Relaxed structures from a DFT study of a regular La-O bond near the interface of amorphous La2O3 on amorphous SiO2

They can include metastable forms and reference structures, such as a clean host or a free molecule. Learned potentials proposed many of the starting structures, and made any amorphous part.

A reaction's end (H2La36O125Si35), relaxed in r2SCAN:
198
Lattice="11 0 0 0 11 0 0 0 26.0342" pbc="T T T"
Si 1.352 3.894 0.064
La 4.886 10.44 0.074
O 5.716 8.081 0.264
O 0.929 8.198 0.336
La 1.324 0.863 0.475
O 7.394 10.837 0.559
O 9.956 0.447 0.796
La 8.698 2.983 0.759
O 2.72 3.35 0.825
O 0.104 3.301 0.908
La 10.313 6.435 0.877
O 2.997 10.436 1.091
La 2.802 7.03 1.376
O 6.103 3.267 1.524
O 8.769 4.982 2.16
O 5.372 10.557 2.43
O 9.506 8.29 2.545
La 7.244 8.978 2.456
O 0.897 6.092 2.563
O 8.588 2.042 2.833
La 6.46 5.317 2.787
O 1.281 0.93 2.915
O 4.1 5.723 2.91
La 10.039 0.046 3.275
La 2.71 3.815 3.317
La 6.337 1.534 3.425
O 2.727 8.291 3.378
La 3.12 10.623 3.486
O 6.404 7.483 4.015
O 4.048 2.177 4.051
La 9.629 3.908 4.192
La 0.189 7.569 4.185
O 7.907 10.276 4.347
O 6.96 4.034 4.546
O 0.981 3.655 4.864
La 4.023 7.142 4.942
O 0.316 9.838 4.886
O 10.091 1.653 5.022
O 3.581 4.91 5.585
O 9.987 5.809 5.591
O 6.277 1.402 5.768
La 1.211 1.494 5.802
O 1.811 7.344 6.047
O 2.973 10.721 5.981
La 7.449 8.545 6.066
La 5.335 3.488 6.202
La 8.442 1.015 6.463
La 1.432 5.123 6.742
O 5.285 8.19 6.826
La 1.282 9.396 7.044
O 8.714 3.118 7.557
O 7.382 10.302 7.621
La 4.872 10.568 7.648
O 10.623 0.23 7.716
O 1.52 2.797 7.718
La 8.789 5.624 7.746
O 8.929 7.955 7.797
O 6.238 4.956 8.056
O 5.014 2.03 8.307
O 10.899 5.274 8.565
O 2.849 9.727 8.588
O 2.895 5.439 8.832
La 4.812 6.859 9.005
La 10.56 2.793 9.161
La 9.34 9.856 9.186
La 7.027 2.957 9.277
La 3.171 2.994 9.371
O 5.23 9.188 9.772
O 8.842 1.377 10.02
O 8.551 4.58 10.094
La 1.141 6.142 10.401
O 0.19 8.703 10.511
O 1.088 3.757 10.674
O 2.608 1.245 10.824
La 2.798 9.863 10.815
O 6.112 6.614 11.11
O 3.212 7.299 11.066
O 8.517 9.827 11.424
O 6.468 2.408 11.614
O 4.114 3.788 11.638
La 6.381 8.912 11.645
La 8.09 5.461 12.077
La 8.576 1.146 12.297
Si 5.428 3.291 12.416
O 4.891 10.721 12.37
La 1.874 2.657 12.533
O 10.627 6.337 12.626
La 10.331 8.884 12.725
O 10.99 1.301 12.752
La 4.212 6.202 12.753
O 1.779 9.532 13.015
O 8.845 3.47 13.128
O 6.008 4.523 13.24
O 1.899 5.128 13.158
O 8.171 7.641 13.376
O 4.742 2.168 13.671
Si 4.778 0.379 13.785
Si 0.524 5.676 13.808
O 5.643 7.827 13.87
O 9.574 10.777 13.985
Si 10.811 0.887 14.384
O 3.391 0.115 14.538
H 4.892 2.565 14.548
Si 2.123 10.044 14.491
Si 9.405 3.521 14.637
Si 7.094 7.761 14.582
O 6.143 0.29 14.662
O 10.669 4.571 14.658
O 1.183 2.038 14.767
O 0.941 6.85 14.918
O 9.757 2.021 15.126
O 0.778 10.669 15.119
O 3.521 6.246 15.411
O 2.686 8.783 15.361
O 7.382 9.099 15.469
O 8.217 4.082 15.615
H 1.183 2.316 15.688
O 7.277 6.55 15.658
Si 2.253 7.292 15.744
Si 6.741 10.473 15.953
O 5.616 4.627 16.191
Si 7.203 5.1 16.329
Si 4.228 5.338 16.602
O 7.826 0.362 16.741
O 5.455 10.239 16.909
O 3.108 4.227 16.968
O 2.103 7.256 17.36
O 0.98 2.839 17.735
O 4.493 6.338 17.848
O 7.604 5.147 17.917
Si 8.295 1.139 18.063
O 9.904 1.317 18.131
O 7.575 2.584 18.173
Si 2.381 3.497 18.213
Si 3.353 7.371 18.402
Si 5.193 9.847 18.447
O 3.941 8.85 18.516
O 3.407 2.348 18.68
Si 10.754 2.535 18.772
O 9.771 3.823 18.9
Si 8.145 3.944 18.86
O 6.551 9.155 19.041
O 4.823 0.184 19.284
O 7.863 0.365 19.405
O 1.933 4.521 19.392
Si 3.764 1.262 19.825
O 2.887 6.901 19.849
Si 7.61 9.909 20.021
O 0.382 2.169 20.227
O 9.053 9.2 20.238
O 2.418 0.497 20.29
O 7.623 4.077 20.384
Si 2.501 5.505 20.548
O 4.409 2.112 21.047
Si 1.098 0.994 21.104
O 3.831 4.764 21.075
O 0.335 8.203 21.211
O 0.027 10.803 21.191
Si 10.254 9.398 21.333
O 6.815 10.086 21.406
O 1.486 5.921 21.748
Si 4.399 3.498 21.881
Si 7.458 3.822 21.968
O 2.862 8.083 22.249
Si 1.337 7.476 22.263
O 8.027 2.37 22.449
O 5.882 3.855 22.359
O 1.64 1.54 22.527
O 8.147 5.016 22.79
O 9.531 9.388 22.765
Si 6.293 10.089 22.902
O 4.739 9.694 23.105
O 3.505 3.318 23.218
O 6.374 0.567 23.547
Si 3.868 8.364 23.466
Si 7.565 1.655 23.848
Si 2.454 2.172 23.787
O 4.913 7.191 23.816
O 0.816 7.763 23.762
O 7.156 9.04 23.775
O 8.971 7.124 24.044
Si 8.738 8.7 23.966
Si 8.302 5.655 24.27
O 8.797 0.839 24.533
O 1.348 2.963 24.689
O 0.961 10.341 24.731
O 3.367 1.306 24.798
O 3.035 8.658 24.838
O 6.999 2.719 24.888
O 6.855 5.916 24.995
Si 1.328 8.826 24.953
O 9.223 4.866 25.282
Si 5.523 6.814 25.303
O 9.184 9.311 25.39
La 4.871 3.49 25.709
O 1.365 5.468 25.895
Si 8.829 10.842 25.865
O 4.528 5.767 26.014

A reaction's end (H2La36O125Si35), relaxed in r2SCAN:
198
Lattice="11 0 0 0 11 0 0 0 26.0342" pbc="T T T"
Si 1.355 3.917 0.057
La 4.896 10.462 0.067
O 5.717 8.105 0.253
O 0.948 8.226 0.344
La 1.333 0.894 0.484
O 7.408 10.844 0.568
O 9.971 0.447 0.807
La 8.715 3.003 0.762
O 2.728 3.375 0.81
O 0.116 3.32 0.914
La 10.316 6.464 0.883
O 3.011 10.473 1.092
La 2.807 7.036 1.374
O 6.089 3.277 1.514
O 8.773 4.994 2.166
La 7.242 8.985 2.449
O 5.379 10.562 2.426
O 9.512 8.299 2.545
O 0.9 6.11 2.564
O 8.59 2.051 2.832
La 6.452 5.327 2.772
O 1.29 0.943 2.933
O 4.094 5.728 2.908
La 10.04 0.042 3.276
La 2.704 3.823 3.307
La 6.339 1.547 3.403
O 2.726 8.299 3.378
La 3.132 10.621 3.485
O 6.39 7.491 4.006
O 4.04 2.188 4.069
La 9.616 3.911 4.201
La 0.189 7.572 4.197
O 7.911 10.269 4.343
O 6.942 4.05 4.531
O 0.974 3.662 4.85
La 4.01 7.139 4.947
O 0.321 9.843 4.886
O 10.093 1.651 5.024
O 3.566 4.908 5.58
O 9.984 5.801 5.608
O 6.3 1.42 5.734
La 1.224 1.494 5.761
O 2.983 10.699 5.988
O 1.801 7.343 6.059
La 7.422 8.529 6.05
La 5.317 3.473 6.178
La 8.438 1 6.453
La 1.425 5.113 6.746
O 5.264 8.173 6.83
La 1.283 9.407 7.055
O 8.71 3.104 7.556
O 7.365 10.287 7.617
O 10.592 0.184 7.724
O 1.501 2.772 7.695
La 4.853 10.531 7.681
La 8.79 5.608 7.762
O 8.898 7.932 7.771
O 6.244 4.95 8.049
O 5.005 2.007 8.28
O 10.894 5.224 8.58
O 2.818 9.778 8.634
O 2.885 5.398 8.832
La 4.813 6.807 9.024
La 10.556 2.769 9.141
La 9.287 9.816 9.153
La 6.995 2.966 9.259
La 3.157 2.937 9.364
O 5.216 9.127 9.777
O 8.841 1.344 10.013
O 8.546 4.532 10.133
La 1.16 6.062 10.428
O 0.129 8.586 10.505
O 1.102 3.673 10.685
O 2.605 1.187 10.851
La 2.806 9.795 10.864
O 6.119 6.557 11.112
O 3.201 7.267 11.098
O 8.479 9.811 11.406
O 4.139 3.788 11.532
O 6.497 2.393 11.57
La 6.347 8.839 11.685
La 8.015 5.342 12.127
La 8.493 1.125 12.212
Si 5.357 3.153 12.422
O 4.776 10.493 12.438
La 1.953 2.596 12.545
O 10.591 6.261 12.648
La 10.264 8.751 12.636
La 4.231 6.084 12.771
O 10.996 1.363 12.964
O 1.901 5.112 13.107
O 1.573 9.644 13.062
O 8.839 3.338 13.241
O 5.978 4.418 13.208
O 8.157 7.62 13.347
O 4.588 2.044 13.385
Si 4.718 0.443 13.711
Si 0.542 5.633 13.803
O 5.659 7.676 13.916
O 9.45 10.674 14.037
Si 10.593 0.737 14.416
O 3.332 0.166 14.536
Si 2.052 10.136 14.503
O 6.095 0.286 14.597
Si 7.12 7.725 14.597
Si 9.467 3.467 14.709
O 10.758 4.48 14.662
O 0.934 6.815 14.911
O 2.093 2.622 15.14
O 0.844 0.001 15.203
O 10.011 2.031 15.279
H 2.5 1.796 15.436
O 3.505 6.294 15.415
O 2.54 8.845 15.366
O 7.335 9.103 15.446
O 8.303 4.047 15.705
O 7.459 6.539 15.663
Si 2.224 7.317 15.743
H 1.372 2.801 15.761
Si 6.704 10.504 15.895
O 5.663 4.748 16.206
Si 7.268 5.109 16.361
Si 4.275 5.447 16.625
O 7.816 0.408 16.66
O 5.46 10.268 16.911
O 3.167 4.392 17.139
O 2.094 7.306 17.363
O 0.97 2.967 17.748
O 4.556 6.529 17.801
Si 8.297 1.152 18.006
O 7.623 5.158 17.959
O 9.908 1.359 18.084
O 7.568 2.588 18.181
Si 2.392 3.563 18.273
Si 3.352 7.456 18.395
O 3.88 8.959 18.542
Si 5.184 9.895 18.452
O 3.365 2.336 18.649
Si 10.753 2.562 18.765
Si 8.129 3.938 18.895
O 9.752 3.824 18.963
O 6.512 9.161 19.07
O 4.86 0.247 19.286
O 7.892 0.334 19.328
O 1.954 4.491 19.528
Si 3.77 1.298 19.819
O 2.9 6.92 19.825
Si 7.606 9.917 20.008
O 0.398 2.146 20.196
O 9.041 9.191 20.246
O 2.454 0.501 20.316
O 7.571 4.061 20.407
Si 2.55 5.551 20.591
O 4.402 2.193 21.015
Si 1.111 0.99 21.095
O 3.917 4.869 21.116
O 0.324 8.198 21.216
O 0.043 10.794 21.166
Si 10.252 9.403 21.328
O 6.845 10.169 21.404
O 1.537 5.961 21.791
Si 4.407 3.55 21.892
Si 7.453 3.818 21.995
O 2.859 8.149 22.242
Si 1.346 7.515 22.277
O 5.886 3.837 22.432
O 1.62 1.55 22.526
O 8.041 2.37 22.466
O 8.158 5.018 22.794
O 9.548 9.421 22.77
Si 6.312 10.118 22.895
O 4.757 9.723 23.088
O 3.467 3.358 23.195
Si 3.873 8.406 23.457
O 6.386 0.58 23.581
Si 2.439 2.197 23.774
O 4.902 7.219 23.808
O 0.827 7.805 23.774
O 7.168 9.049 23.751
Si 7.584 1.663 23.868
O 8.988 7.139 24.018
Si 8.749 8.715 23.957
Si 8.312 5.677 24.265
O 8.818 0.846 24.547
O 1.336 2.983 24.686
O 0.962 10.377 24.748
O 3.371 1.343 24.781
O 3.048 8.708 24.835
O 7.026 2.731 24.908
O 6.861 5.95 24.976
Si 1.34 8.865 24.964
O 9.224 4.897 25.291
Si 5.525 6.839 25.29
O 9.185 9.313 25.391
La 4.879 3.506 25.682
O 1.363 5.491 25.893
Si 8.844 10.846 25.875
O 4.54 5.785 26.007

A reaction's end (H2La36O125Si35), relaxed in r2SCAN:
198
Lattice="11 0 0 0 11 0 0 0 26.0342" pbc="T T T"
Si 1.371 3.923 0.049
La 4.911 10.47 0.06
O 5.733 8.114 0.245
O 0.963 8.234 0.336
La 1.349 0.901 0.477
O 7.424 10.853 0.56
O 9.987 0.455 0.8
La 8.731 3.011 0.754
O 2.745 3.382 0.803
O 0.132 3.326 0.905
La 10.332 6.472 0.875
O 3.026 10.479 1.086
La 2.823 7.045 1.367
O 6.106 3.286 1.506
O 8.79 5.001 2.158
La 7.259 8.994 2.442
O 5.394 10.57 2.419
O 9.528 8.306 2.537
O 0.917 6.119 2.555
O 8.605 2.059 2.825
La 6.469 5.337 2.763
O 1.306 0.95 2.926
O 4.11 5.736 2.901
La 10.056 0.05 3.268
La 2.72 3.831 3.3
La 6.354 1.557 3.395
O 2.745 8.307 3.37
La 3.148 10.629 3.479
O 6.407 7.499 3.998
O 4.055 2.195 4.061
La 9.631 3.919 4.195
La 0.204 7.579 4.189
O 7.929 10.275 4.337
O 6.957 4.06 4.522
O 0.989 3.672 4.842
La 4.027 7.146 4.94
O 0.337 9.849 4.878
O 10.11 1.659 5.016
O 3.582 4.916 5.572
O 9.997 5.811 5.601
O 6.319 1.431 5.724
La 1.241 1.502 5.753
O 1.816 7.35 6.048
La 7.442 8.534 6.042
O 2.997 10.709 5.987
La 5.335 3.482 6.171
La 8.454 1.008 6.445
La 1.441 5.121 6.738
O 5.285 8.18 6.821
La 1.299 9.413 7.048
O 8.727 3.112 7.549
O 7.383 10.294 7.608
O 10.613 0.195 7.718
O 1.52 2.78 7.686
La 4.871 10.533 7.677
La 8.807 5.616 7.757
O 8.918 7.941 7.767
O 6.26 4.957 8.042
O 5.024 2.012 8.273
O 10.911 5.232 8.573
O 2.842 9.753 8.625
O 2.901 5.406 8.825
La 4.829 6.818 9.018
La 10.574 2.774 9.131
La 9.305 9.826 9.147
La 7.012 2.972 9.252
La 3.176 2.946 9.353
O 5.244 9.134 9.768
O 8.859 1.35 10.006
O 8.562 4.54 10.127
La 1.179 6.068 10.42
O 0.154 8.604 10.502
O 1.12 3.681 10.675
O 2.617 1.191 10.834
La 2.813 9.798 10.857
O 6.134 6.565 11.107
O 3.219 7.274 11.093
O 8.498 9.819 11.4
O 4.157 3.792 11.523
O 6.514 2.396 11.563
La 6.363 8.847 11.68
La 8.032 5.349 12.12
La 8.512 1.133 12.206
Si 5.374 3.157 12.414
O 4.785 10.496 12.431
La 1.97 2.601 12.532
O 10.608 6.269 12.64
La 10.282 8.759 12.63
La 4.25 6.09 12.764
O 0.014 1.369 12.958
O 1.918 5.118 13.098
O 1.59 9.652 13.06
O 8.857 3.346 13.234
O 5.994 4.422 13.2
O 8.174 7.627 13.34
O 4.604 2.048 13.376
Si 4.733 0.447 13.704
Si 0.56 5.639 13.794
O 5.676 7.681 13.911
O 9.468 10.681 14.032
Si 10.611 0.744 14.411
O 3.351 0.171 14.535
Si 2.07 10.144 14.5
O 6.114 0.29 14.586
Si 7.137 7.731 14.59
Si 9.486 3.474 14.701
O 10.777 4.486 14.654
O 0.952 6.822 14.902
O 2.111 2.631 15.127
O 0.862 0.01 15.199
O 10.03 2.039 15.273
H 2.521 1.808 15.427
O 3.522 6.3 15.407
O 2.555 8.852 15.363
O 7.353 9.109 15.439
H 1.388 2.809 15.746
O 8.322 4.055 15.697
O 7.478 6.545 15.656
Si 2.24 7.322 15.737
Si 6.722 10.511 15.886
O 5.682 4.754 16.197
Si 7.286 5.115 16.354
Si 4.293 5.452 16.616
O 7.833 0.416 16.651
O 5.477 10.277 16.901
O 3.185 4.396 17.129
O 2.111 7.308 17.357
O 0.989 2.971 17.739
O 4.574 6.534 17.793
Si 8.314 1.159 17.998
O 7.641 5.165 17.951
O 9.925 1.364 18.077
O 7.586 2.595 18.172
Si 2.408 3.57 18.265
Si 3.37 7.461 18.387
Si 5.201 9.902 18.441
O 3.897 8.965 18.529
O 3.382 2.346 18.646
Si 10.771 2.567 18.757
Si 8.147 3.944 18.887
O 9.77 3.83 18.954
O 6.528 9.167 19.06
O 4.876 0.253 19.276
O 7.907 0.341 19.319
O 1.966 4.503 19.515
Si 3.787 1.303 19.812
O 2.921 6.927 19.819
Si 7.622 9.923 19.999
O 0.416 2.153 20.188
O 9.056 9.198 20.238
O 2.47 0.506 20.308
O 7.59 4.069 20.398
Si 2.566 5.557 20.581
O 4.42 2.194 21.011
Si 1.127 0.997 21.087
O 3.929 4.869 21.106
O 0.34 8.205 21.208
O 0.058 10.801 21.158
Si 10.268 9.41 21.32
O 6.859 10.175 21.394
O 1.554 5.969 21.782
Si 4.424 3.553 21.884
Si 7.47 3.826 21.987
O 2.875 8.158 22.234
Si 1.362 7.523 22.268
O 5.903 3.845 22.422
O 1.637 1.556 22.518
O 8.058 2.379 22.458
O 8.174 5.027 22.786
O 9.564 9.428 22.761
Si 6.328 10.125 22.886
O 4.773 9.731 23.081
O 3.485 3.362 23.188
Si 3.889 8.414 23.45
O 6.404 0.587 23.571
O 7.185 9.056 23.742
Si 2.456 2.202 23.767
O 4.918 7.226 23.801
O 0.843 7.813 23.765
Si 7.6 1.671 23.86
Si 8.765 8.723 23.949
O 9.004 7.147 24.012
Si 8.328 5.685 24.257
O 8.834 0.855 24.539
O 1.353 2.989 24.678
O 0.978 10.385 24.741
O 3.387 1.347 24.774
O 3.064 8.716 24.827
O 7.041 2.739 24.9
O 6.877 5.958 24.968
Si 1.356 8.872 24.956
O 9.24 4.904 25.283
Si 5.541 6.847 25.282
O 9.2 9.322 25.383
La 4.895 3.515 25.675
O 1.38 5.497 25.885
Si 8.86 10.855 25.867
O 4.556 5.793 26

A reaction's end (H2La36O125Si35), relaxed in HSE06:
198
Lattice="11 0 0 0 11 0 0 0 26.0342" pbc="T T T"
Si 1.351 3.892 0.066
La 4.896 10.443 0.102
O 5.682 8.108 0.257
O 0.982 8.19 0.334
La 1.326 0.888 0.488
O 7.409 10.807 0.596
O 9.972 0.41 0.845
La 8.709 3.01 0.782
O 2.712 3.357 0.843
O 0.103 3.265 0.877
La 10.321 6.462 0.902
O 3.011 10.501 1.107
La 2.807 6.997 1.391
O 6.1 3.288 1.543
O 8.793 4.954 2.2
O 5.377 10.573 2.448
O 9.48 8.21 2.525
La 7.244 8.983 2.489
O 0.909 6.129 2.578
O 8.59 2.046 2.85
La 6.474 5.323 2.802
O 4.104 5.69 2.92
O 1.29 0.937 2.951
La 10.055 0.051 3.298
La 2.717 3.813 3.338
La 6.339 1.545 3.406
O 2.8 8.286 3.363
La 3.115 10.593 3.478
O 6.37 7.484 4.021
O 4.08 2.226 4.099
La 9.586 3.877 4.231
La 0.137 7.534 4.205
O 7.933 10.223 4.356
O 6.958 4.091 4.561
O 0.354 9.789 4.822
O 0.969 3.65 4.863
La 3.989 7.101 4.942
O 10.095 1.625 5.05
O 3.544 4.884 5.595
O 9.974 5.778 5.622
O 6.362 1.451 5.712
La 1.223 1.514 5.768
O 1.77 7.314 6.04
O 2.976 10.73 5.98
La 7.334 8.53 6.075
La 5.317 3.459 6.163
La 8.45 0.964 6.49
La 1.407 5.106 6.754
O 5.185 8.168 6.843
La 1.31 9.409 6.999
O 8.692 3.078 7.56
O 7.301 10.282 7.621
O 1.429 2.751 7.725
La 8.763 5.575 7.742
La 4.81 10.528 7.699
O 10.537 10.966 7.657
O 8.726 7.863 7.794
O 6.237 4.926 8.057
O 4.966 2.011 8.258
O 10.875 5.238 8.588
O 2.773 9.853 8.646
O 2.876 5.395 8.825
La 4.8 6.778 9.032
La 9.252 9.726 9.134
La 6.972 2.941 9.232
La 10.511 2.859 9.201
La 3.12 2.927 9.357
O 5.154 9.131 9.803
O 8.848 1.338 9.984
O 8.546 4.479 10.128
La 1.154 6.083 10.427
O 0.002 8.464 10.476
O 1.105 3.688 10.696
O 2.634 1.199 10.87
La 2.883 9.823 10.86
O 6.114 6.545 11.096
O 3.197 7.247 11.092
O 8.445 9.8 11.389
O 6.488 2.374 11.537
O 4.133 3.773 11.516
La 6.35 8.812 11.678
La 8 5.318 12.103
La 8.5 1.12 12.162
Si 5.353 3.134 12.393
O 4.825 10.482 12.443
La 1.96 2.605 12.544
La 10.237 8.725 12.603
O 10.612 6.258 12.654
La 4.231 6.064 12.753
O 10.996 1.39 12.934
O 1.557 9.627 13.009
O 1.916 5.105 13.121
O 8.819 3.333 13.222
O 5.977 4.404 13.164
O 8.157 7.588 13.334
O 4.596 2.031 13.369
Si 4.722 0.435 13.71
Si 0.551 5.618 13.808
O 5.67 7.647 13.89
O 9.455 10.677 13.965
Si 10.587 0.738 14.367
O 3.314 0.143 14.486
Si 2.032 10.116 14.451
O 6.065 0.295 14.637
O 10.757 4.451 14.633
Si 7.122 7.71 14.583
Si 9.458 3.455 14.683
O 0.934 6.774 14.94
O 2.112 2.591 15.135
O 0.83 10.987 15.147
O 9.991 2.013 15.244
O 2.514 8.828 15.318
H 2.509 1.757 15.41
O 3.516 6.294 15.417
O 7.329 9.106 15.404
O 8.308 4.057 15.683
O 7.462 6.547 15.672
Si 2.227 7.308 15.741
H 1.404 2.771 15.765
Si 6.706 10.495 15.902
O 5.678 4.756 16.21
Si 7.283 5.11 16.362
Si 4.286 5.448 16.625
O 7.827 0.395 16.657
O 5.488 10.234 16.935
O 3.184 4.388 17.138
O 2.114 7.327 17.359
O 1.001 2.943 17.75
O 4.563 6.527 17.8
Si 8.32 1.142 17.997
O 7.65 5.143 17.956
O 9.93 1.349 18.077
O 7.601 2.579 18.183
Si 2.414 3.555 18.273
Si 3.365 7.454 18.397
Si 5.203 9.882 18.476
O 3.395 2.337 18.649
O 3.9 8.95 18.563
Si 10.778 2.547 18.761
O 9.787 3.817 18.942
Si 8.166 3.928 18.893
O 6.524 9.149 19.104
O 4.873 0.241 19.29
O 7.912 0.319 19.31
O 1.967 4.483 19.522
Si 3.791 1.298 19.819
O 2.908 6.904 19.818
Si 7.63 9.917 20.015
O 0.407 2.136 20.198
O 9.065 9.196 20.249
O 2.471 0.513 20.315
O 7.64 4.05 20.414
Si 2.554 5.542 20.588
O 4.422 2.192 21.011
Si 1.132 0.992 21.101
O 3.908 4.856 21.127
O 0.341 8.2 21.214
O 0.072 10.791 21.178
Si 10.274 9.405 21.33
O 6.883 10.197 21.409
O 1.542 5.964 21.782
Si 4.43 3.544 21.89
Si 7.485 3.823 22.002
O 2.875 8.149 22.229
Si 1.365 7.517 22.27
O 5.913 3.852 22.394
O 1.649 1.551 22.529
O 8.053 2.381 22.509
O 8.174 5.022 22.811
O 9.568 9.423 22.768
Si 6.334 10.118 22.892
O 4.781 9.719 23.057
O 3.518 3.333 23.207
Si 3.885 8.418 23.442
O 6.408 0.567 23.598
O 7.186 9.037 23.732
Si 2.47 2.191 23.781
O 4.896 7.224 23.809
O 0.856 7.81 23.766
Si 7.578 1.671 23.902
Si 8.765 8.718 23.95
O 9.012 7.144 24.017
Si 8.314 5.697 24.275
O 8.811 0.878 24.608
O 1.37 2.987 24.681
O 3.381 1.34 24.803
O 3.065 8.74 24.814
O 0.963 10.366 24.782
O 6.992 2.727 24.937
O 6.867 5.995 24.971
Si 1.361 8.858 24.966
O 9.197 4.919 25.327
Si 5.515 6.847 25.288
O 9.187 9.323 25.38
La 4.863 3.499 25.737
O 1.352 5.465 25.931
Si 8.841 10.837 25.903
O 4.544 5.776 25.996

A reaction's end (H2La36O125Si35), relaxed in HSE06:
198
Lattice="11 0 0 0 11 0 0 0 26.0342" pbc="T T T"
Si 1.346 3.879 0.071
La 4.889 10.421 0.11
O 5.681 8.085 0.269
O 0.963 8.167 0.329
La 1.318 0.867 0.47
O 7.396 10.801 0.592
O 9.957 0.417 0.832
La 8.693 2.994 0.782
O 0.091 3.254 0.872
O 2.704 3.345 0.853
La 10.313 6.44 0.904
O 2.997 10.47 1.098
La 2.799 6.984 1.386
O 6.11 3.276 1.552
O 8.784 4.949 2.196
O 9.484 8.212 2.534
La 7.25 8.977 2.493
O 5.366 10.566 2.453
O 0.902 6.106 2.581
La 6.476 5.307 2.819
O 1.283 0.936 2.918
O 8.587 2.04 2.854
O 4.107 5.69 2.919
La 10.057 0.064 3.294
La 2.72 3.809 3.345
La 6.337 1.524 3.434
O 2.769 8.273 3.363
La 3.087 10.589 3.471
O 6.38 7.479 4.027
O 4.103 2.243 4.089
La 9.605 3.884 4.223
La 0.161 7.548 4.194
O 7.926 10.241 4.351
O 6.982 4.07 4.579
O 0.38 9.81 4.818
O 0.982 3.64 4.885
La 4 7.111 4.936
O 10.097 1.635 5.046
O 3.56 4.898 5.598
O 9.996 5.79 5.603
O 6.317 1.415 5.763
La 1.207 1.52 5.815
O 2.993 10.752 5.944
O 1.789 7.331 6.048
La 7.342 8.553 6.087
La 5.328 3.478 6.179
La 8.456 0.985 6.495
La 1.418 5.123 6.756
O 5.188 8.194 6.838
La 1.335 9.426 6.99
O 8.697 3.1 7.546
O 10.561 0.001 7.631
O 7.317 10.305 7.623
La 4.835 10.613 7.635
La 8.766 5.596 7.717
O 1.439 2.778 7.756
O 8.731 7.885 7.806
O 6.24 4.946 8.052
O 4.966 2.054 8.278
O 10.882 5.295 8.571
O 2.783 9.991 8.612
O 2.894 5.433 8.82
La 4.812 6.817 9.008
La 9.3 9.755 9.147
La 7.004 2.942 9.238
La 10.506 2.903 9.227
La 3.123 2.984 9.378
O 5.154 9.199 9.797
O 8.837 1.387 9.978
O 8.559 4.529 10.082
La 1.13 6.178 10.402
O 0.013 8.517 10.46
O 1.09 3.774 10.689
La 2.946 9.934 10.816
O 2.696 1.285 10.916
O 3.214 7.286 11.049
O 6.12 6.601 11.081
O 8.482 9.826 11.39
O 6.454 2.424 11.563
O 4.105 3.813 11.623
La 6.396 8.878 11.629
La 8.079 5.44 12.049
La 8.58 1.154 12.233
Si 5.42 3.296 12.378
O 4.984 10.706 12.385
La 1.872 2.69 12.558
O 10.63 6.329 12.633
O 10.969 1.376 12.718
La 4.206 6.192 12.734
La 10.291 8.853 12.667
O 1.738 9.54 12.918
O 8.804 3.473 13.119
O 6.006 4.522 13.201
O 1.906 5.141 13.176
O 8.17 7.622 13.355
O 4.759 2.171 13.643
Si 4.781 0.387 13.778
Si 0.52 5.669 13.817
O 5.656 7.79 13.841
O 9.577 10.788 13.889
Si 10.793 0.895 14.327
O 3.355 0.11 14.441
Si 2.089 10.036 14.398
H 4.959 2.562 14.509
Si 9.386 3.513 14.616
O 10.664 4.542 14.628
Si 7.099 7.753 14.565
O 6.085 0.326 14.731
O 1.162 2.019 14.758
O 0.923 6.82 14.949
O 0.754 10.656 15.041
O 9.732 2.009 15.09
O 2.663 8.77 15.255
O 3.518 6.255 15.411
O 7.365 9.122 15.413
O 8.22 4.096 15.608
H 1.169 2.26 15.686
O 7.307 6.572 15.669
Si 2.248 7.301 15.725
Si 6.731 10.472 15.968
O 5.63 4.669 16.198
Si 7.222 5.119 16.337
Si 4.235 5.365 16.606
O 7.828 0.355 16.741
O 5.479 10.191 16.948
O 3.129 4.247 16.988
O 2.117 7.327 17.34
O 1.004 2.834 17.734
O 4.49 6.375 17.841
O 7.629 5.143 17.923
Si 8.315 1.137 18.054
O 9.922 1.32 18.114
O 7.601 2.583 18.182
Si 2.401 3.493 18.215
Si 3.349 7.396 18.401
Si 5.211 9.841 18.492
O 3.947 8.863 18.572
O 3.427 2.336 18.657
Si 10.776 2.53 18.765
O 9.799 3.82 18.889
Si 8.176 3.941 18.866
O 6.559 9.147 19.098
O 4.847 0.194 19.299
O 7.891 0.355 19.389
O 1.953 4.492 19.411
Si 3.784 1.274 19.822
O 2.857 6.892 19.825
Si 7.636 9.918 20.038
O 0.39 2.156 20.222
O 9.077 9.208 20.249
O 2.442 0.514 20.297
O 7.682 4.07 20.398
Si 2.502 5.504 20.549
O 4.419 2.146 21.028
Si 1.12 1 21.11
O 3.838 4.792 21.092
O 0.35 8.206 21.214
O 0.06 10.802 21.205
Si 10.278 9.404 21.342
O 6.864 10.142 21.425
O 1.49 5.925 21.746
Si 4.419 3.519 21.876
Si 7.484 3.828 21.98
O 2.878 8.081 22.236
O 5.905 3.877 22.329
Si 1.355 7.48 22.26
O 1.662 1.553 22.529
O 8.027 2.377 22.492
O 8.166 5.016 22.813
O 9.554 9.397 22.771
Si 6.314 10.096 22.907
O 4.762 9.691 23.072
O 3.543 3.315 23.22
Si 3.88 8.376 23.451
O 6.385 0.559 23.585
Si 2.48 2.184 23.788
O 4.909 7.198 23.816
O 0.846 7.77 23.758
O 7.174 9.034 23.761
Si 7.555 1.665 23.887
O 8.994 7.132 24.039
Si 8.753 8.706 23.963
Si 8.307 5.677 24.284
O 8.787 0.868 24.593
O 1.377 2.982 24.682
O 3.376 1.322 24.812
O 3.053 8.69 24.819
O 0.961 10.333 24.764
O 6.972 2.722 24.921
O 6.863 5.962 24.993
Si 1.35 8.823 24.957
O 9.199 4.895 25.323
Si 5.514 6.823 25.301
O 9.185 9.32 25.385
La 4.857 3.483 25.758
O 1.349 5.452 25.935
Si 8.826 10.835 25.895
O 4.531 5.759 26.001
